Computed values

- intermetallic Ta3Tl (P4/mmm), under 4.5 GPa pressure: PBEsol lowest optical phonon frequency at Γ (imaginary shown as negative) 113.2 cm⁻¹
- intermetallic BaMgZnGa2 (I-4m2), +2% strain along the [110] axis, no transverse cell relaxation: HSE06 lowest optical phonon frequency at Γ (imaginary shown as negative) 81.87 cm⁻¹